{"formula": "a shorted capacitor of polar (Pca21) Hf0.5Zr0.5O2 (001) between Mo(110) electrodes", "case": "8 cation planes thick, ordered alloy, bcc Mo strained to fit the film, abrupt single-domain model, polarization counted from cubic fluorite, polarized from bottom to top, with one added H atom in the top electrode, one per 79 Å², neutral cell, planes counted from the interface that the polarization points away from", "xc": "r2SCAN+rVV10", "remark": "not checked against measurements", "out-of-plane polar off-centering of cations relative to anions in cation plane 2 [Å]": 0.27, "out-of-plane polar off-centering of cations relative to anions in cation plane 3 [Å]": 0.28, "out-of-plane polar off-centering of cations relative to anions in cation plane 4 [Å]": 0.28, "out-of-plane polar off-centering of cations relative to anions in cation plane 5 [Å]": 0.29, "out-of-plane polar off-centering of cations relative to anions in cation plane 6 [Å]": 0.29, "out-of-plane polar off-centering of cations relative to anions in cation plane 7 [Å]": 0.29}
{"formula": "(001)-oriented polar orthorhombic HfO2 (space group Pca2_1) between short-circuited titanium-terminated TiN(111) electrodes", "case": "8 cation planes thick, rock-salt TiN strained to fit the film, abrupt single-domain model, polarization counted from cubic fluorite, with 1/2 O removed for each outermost cation at its top interface, polarized toward the top interface, planes counted from the interface that the polarization points away from", "xc": "r2SCAN+rVV10", "remark": "not checked against measurements", "out-of-plane polar off-centering of cations relative to anions in cation plane 2 [Å]": 0.25, "out-of-plane polar off-centering of cations relative to anions in cation plane 3 [Å]": 0.26, "out-of-plane polar off-centering of cations relative to anions in cation plane 4 [Å]": 0.26, "out-of-plane polar off-centering of cations relative to anions in cation plane 5 [Å]": 0.26, "out-of-plane polar off-centering of cations relative to anions in cation plane 6 [Å]": 0.25, "out-of-plane polar off-centering of cations relative to anions in cation plane 7 [Å]": 0.24}